Calculated properties

According to PBEsol, TiTaWSi6 (P2) (+1.5% uniaxial strain along [001]) has a mean atomic volume of 14 Å^3/atom.